DFT results

Rh replacing one Ni atom in the topmost atomic layer of the Ni-terminated (100) surface of δ-Ni2Si, b < a < c setting by rev-vdW-DF2 (remark: run without spin, though it may be magnetic) → height of Rh relative to the top atomic plane of the clean surface 0.20 Å, deviation of the rhodium atom from the regular lattice position 0.20 Å, shortest Rh–Si distance 2.35 Å, shortest Rh–Ni distance 2.61 Å, net Bader charge of Rh -0.61 e, maximum displacement of the host atoms 0.05 Å